{"compound": "K2BaSiTe4", "space_group": "I-42m", "method": "HSE06", "calculated E_g [eV]": 1.8}
{"compound": "CaLuON", "space_group": "P4/mmm", "method": "HSE06", "calculated E_g [eV]": 1.8}
{"compound": "Rb2(NO2)Cl", "space_group": "Pmn21", "method": "HSE06+D3", "calculated E_g [eV]": 4.6}
{"compound": "Ra2PdZrO6", "space_group": "P-3m1", "method": "r2SCAN", "calculated E_g [eV]": 2.3}